Simulation summary

a 2-atom Sb cluster on Ru(0001), with a quarter layer of O in hcp hollows (2×2), lowest flat-lying form / r²SCAN+rVV10 (remark: the slab's magnetism may be an artefact) / shortest Sb-Sb bond length in the cluster: 3.11 Å / shortest adsorbate–Ru(surface) distance: 2.62 Å / net Bader charge of the cluster: 0.67 e / μ$_{spin}$(cluster), Hirshfeld: 0.0 Bohr magnetons / binding energy of the cluster to the surface, relative to the free cluster in the same frozen geometry (positive if bound): 6.31 eV